Calculated properties

PBEsol predicts that lithium diffusion along the Σ11 (113)[1$\bar{1}$0] symmetric tilt grain boundary in face-centered cubic rhodium (remark: the same calculation in r2SCAN missed its lab check) has an excess energy of Li on a substitutional site over the most favorable Li configuration there of 0.00 eV, an energy of the Li_Rh–v_Rh pair above the most favourable Li configuration there of 1.51 eV and a relative energy of the Li interstitial or interstitialcy, referenced to the most stable Li state there of 1.46 eV.